DFT results

MoN (space group Pnma, #62), one Ar atom captured by the N monovacancy; PBEsol on rescaled r²SCAN geometries (remark: not checked against measurements; the small cell strains the interstitial, raising its energy); base-10 logarithm of the number of vacancies per host atom needed to bind half of the argon atoms at 100 °C: -54.3; base-10 logarithm of the number of vacancies per host atom needed to bind half of the argon atoms at 400 °C: -30.1; base-10 logarithm of the number of vacancies per host atom needed to bind half of the argon atoms at 800 °C: -18.8